the gas-phase reaction MoH2Cp2 + SiF(OSiH3)3 → MoH2CpF + Si(OSiH3)3(cyclo[CHCHCHCHCH]), second reactant: a molecular model of a fluoride; surface modeled: silica
functional: PW6B95-D3(BJ)//ωB97X-D3(BJ)
remark: not checked against measurements
reaction enthalpy at 298 K: 258.1 kJ/mol

reaction Ti(N(CH3)2)2Cl2(g) + 3/2 N2H4(g) → TiN(s) + 2 CH3NCH2(g) + 2 HCl(g) + 2 NH3(g)
functional: optB88-vdW//rev-vdW-DF2
remark: this method missed its lab check, putting depositions too far uphill
electronic reaction energy: 0.44 eV
reaction free energy with each gas at 1 bar (200 °C): -2.25 eV
reaction free energy with each gas at 1 bar (300 °C): -2.72 eV
reaction free energy with each gas at 1 bar (400 °C): -3.18 eV

gas-phase reaction NiCl₂ + (CH₃)₂NNH₂ → Ni(CH₃N(CH₃)NH)Cl + HCl
functional: collision-limit rate theory on ωB97M-V//ωB97X-D3(BJ)
remark: this method missed its lab check on rates; no saddle was found, and the real rate may be far lower; a ground state's spin is unsure; the pair may be trapped as a complex
log10 of an upper bound on the rate constant in cm³ molecule⁻¹ s⁻¹ (100 °C, high-pressure limit): -15.3
log10 of an upper bound on the rate constant in cm³ molecule⁻¹ s⁻¹ (200 °C, high-pressure limit): -14.0
log10 of an upper bound on the rate constant in cm³ molecule⁻¹ s⁻¹ (300 °C, high-pressure limit): -13.1
log10 of an upper bound on the rate constant in cm³ molecule⁻¹ s⁻¹ (400 °C, high-pressure limit): -12.5

fourth transition state in the aqueous cleavage of the Si-N bond of Si(NH2)F2-NHSiH3 (a cluster model of silicon nitride) by HF2⁻ with NH4⁺, 3 further explicit waters, etchant at 1 mol/L, its parts already together, associative path; at this point: 2 H transfers
functional: ωB97M-V/SMD//B3LYP-D4
Si-N Wiberg bond order (bond to the leaving group): 0.55
intrinsic atomic orbital charge on the central Si: 1.89 e
intrinsic atomic orbital charge on the leaving N: -1.07 e